Formula	Space group	System	Functional	Remark	Result	expt.
CoSb2-type IrN2	-	uniaxially strained by +0.5% along [010]	DFT (r2SCAN)	-	directionally averaged hole effective mass (harmonic mean) 0.383 m0; E_strained − E_unstrained 0.529 meV atom⁻¹; axial stress under uniaxial loading (tensile positive) 4.022 GPa	-
AgKO2	Cmcm	-	DFT-PBEsol	doubtful	directionally averaged hole effective mass (harmonic mean) 2.604 m0	-
Li5HF4	R-3m	+1.5% biaxial strain parallel to (0001)	DFT (LDA)	-	directionally averaged hole effective mass (harmonic mean) 1.500 m0; E_strained − E_unstrained 1.809 meV atom⁻¹; mean in-plane normal stress in the tension-positive convention 2.463 GPa	-
SrCaSnPbTe4	P2/m	-	WC	-	directionally averaged hole effective mass (harmonic mean) 0.274 m0	-
TaLuMg2O6	R3	-	DFT-PBEsol	doubtful	directionally averaged hole effective mass (harmonic mean) 1.921 m0	-
Ga8P7Sb	I-42m	-0.8% biaxial strain in the (001) plane	DFT (r2SCAN)	-	directionally averaged hole effective mass (harmonic mean) 0.219 m0; E_strained − E_unstrained 1.279 meV atom⁻¹; mean in-plane normal stress in the tension-positive convention -1.132 GPa	-
CSe2	Pnma	-	rVV10	-	directionally averaged hole effective mass (harmonic mean) 1.030 m0	-
Ga2BN3	Imm2	under an applied pressure of 2.5 GPa	revTPSS	-	directionally averaged hole effective mass (harmonic mean) 0.460 m0	-
VFeAs2O8F2	P-1	-	GAM	doubtful	directionally averaged hole effective mass (harmonic mean) 1.936 m0	-
Sn5MgSe6	C2/m	-	optPBE-vdW	doubtful: the gap is so narrow that the bands may be inverted	directionally averaged hole effective mass (harmonic mean) 0.165 m0	-
SnGa2MgO6	R3	-	HLE17	-	directionally averaged hole effective mass (harmonic mean) 1.999 m0	-
InCd2LiTe4	I-42m	-	DFT-PBEsol	doubtful	directionally averaged hole effective mass (harmonic mean) 0.251 m0	-
NaLi2Rh3Te6	R-3	-	DFT (r2SCAN)	doubtful: the gap is so narrow that the bands may be inverted	directionally averaged hole effective mass (harmonic mean) 0.525 m0	-
VNa3Te4	R3m	-	DFT (r2SCAN)	-	directionally averaged hole effective mass (harmonic mean) 0.355 m0; shear modulus (VRH average) 2.64 GPa; aggregate Young's modulus Y (VRH) 7.57 GPa; C11 23.06 GPa; C12 16.27 GPa	-
TiSiC2	P63mc	at the lattice parameters of HfSiC2	GLLB-SC	doubtful	directionally averaged hole effective mass (harmonic mean) 0.723 m0	-
chalcopyrite-type ZnSiP2	-	-2.4% biaxial strain parallel to (110)	DFT-PBEsol	-	directionally averaged hole effective mass (harmonic mean) 0.277 m0; E_strained − E_unstrained 13.49 meV atom⁻¹; mean in-plane normal stress in the tension-positive convention -4.891 GPa	unstrained ZnSiP2 (I-42d): hole mass 0.4 m_e